| Formula | Symmetry | System | Functional | Remark | Onset energy of strong light absorption (abs. coeff. 10/μm) [eV] | Optical reflectance for 589 nm light [%] | n at 589 nm | k (589 nm) | n at 193 nm | k (193 nm) |
|---|---|---|---|---|---|---|---|---|---|---|
| KP3O8 | C2/m | - | r²SCAN | - | 7.600 | 5.652 | 1.624 | 0.000 | 1.850 | 0.033 |
| AgAuSiSSe2 | P21 | - | GGA-PBEsol | doubtful: it relaxed to a cell whose proportions differ from the given one's by over 8% | 2.017 | 31.97 | 3.510 | 0.547 | 1.798 | 1.813 |
| K3Ag3SbAs | R3m | at 6 GPa | r²SCAN | - | 1.798 | 42.06 | 4.365 | 1.162 | 1.165 | 1.316 |
| PdTeO3 | P21/m | ε_biax = +2% in the (001) plane, all other strains zero | GW (G0W0 from r2SCAN) | - | 3.125 | 17.04 | 2.406 | 0.000 | 2.164 | 1.089 |
| InAl2GaAs2Bi2 | Cm | - | mBJ | - | 1.849 | 39.37 | 4.182 | 0.856 | 1.052 | 2.329 |
| Na2AlH5 | P4/mmm | ε_biax = +3.6% in the (110) plane, all other strains zero | HSE | - | 5.577 | 6.501 | 1.684 | 0.000 | 2.155 | 0.530 |
| CaGe3Te4 | Pm | - | r²SCAN | - | 1.055 | 50.96 | 4.208 | 2.683 | 1.075 | 1.927 |
| Rb3CoH6 | Fm-3m | at 3 GPa | HSE | - | 6.118 | 8.243 | 1.806 | 0.000 | 3.061 | 0.450 |